Computed values

CdZnGe$_2$P$_4$ (space group I$\bar{4}$), Al replacing Ge, defect at 2d (0, 0.5, 0.75), synthesis conditions under which it forms most readily; r²SCAN with HSE06 band edges; formation energy for E$_F$ in the middle of the band gap: 0.03 eV
andalusite (Al$_2$SiO$_5$), missing Al atom, crystallographic site 4e, x/a = 0, y/b = 0, z/c = 0.24; HSE06; trap level E$_t$ − E$_v$ (2-/3-): 3.30 eV; trap depth E$_c$ − E$_t$ (2-/3-): 3.52 eV